the orthorhombic Ni3B(010)/SnSe(010) [Cmcm] interface was studied in r2SCAN+rVV10, where its shortest interatomic distance across the interface equals 2.29 Å and its potential step due to the interface dipole equals 0.454 eV.